Calculated properties

With r²SCAN+rVV10, we obtain for the etch step (*N)SiF3 + HCOOH(g) → *NH + SiF3(OCHO)(g) (HCOOH breaking the last Si-N back bond; once the site has reacted with 2 HF) on β-Si3N4(0001) with 6.0 NH2 and 6.0 NH per nm² (1.50 nm² cell) a d(N–H) of the new bond in the product of 1.01 angstrom.